Calculated properties

According to DFT (r2SCAN), rhombohedral ordered Sn<sub>0.5</sub>Ge<sub>0.5</sub>(0001) (#166) (d<sub>slab</sub> = 7.2 Å, hydrogen termination) has an electron affinity of 4.54 eV. According to PBE+D3(BJ), a two-dimensional structure of orthorhombic Sb<sub>2</sub>Se<sub>3</sub> (diantimony triselenide) (#62) (2-layer) has an electron affinity of 4.23 eV. Measurements on Sb2Se3 (Pnma) find an electron affinity of 4.15 eV. At the WC level, rhombohedral BaPbSSe(11-20) (#160) (6.8-Å-thick slab) shows an electron affinity of 2.57 eV. According to DFT (PBE), the (010) surface of HfTiO4 (P21/m) (3.6 Å film) (remark: doubtful: the cells may differ in a second way, such as a distortion that only some of them made, so their differences needn't come from the stated change) has an electron affinity of 4.05 eV. At the WC level, a two-dimensional structure of BiSbSeTe<sub>2</sub> shows an electron affinity of 4.62 eV. At the rev-vdW-DF2 level, a two-dimensional structure of monoclinic ordered Hf<sub>0.75</sub>Zr<sub>0.25</sub>S<sub>2</sub> (#10) (1-layer) shows an electron affinity of 5.43 eV. According to PBE+D3(BJ), a two-dimensional structure of rhombohedral Sb<sub>2</sub>SeTe<sub>2</sub> (#160) (3-layer) (remark: doubtful) has an electron affinity of 5.13 eV. At the DFT (PBEsol) level, delafossite AuAlO<sub>2</sub>(11-20) (#166) (5.8-Å-thick slab) shows an electron affinity of 4.01 eV.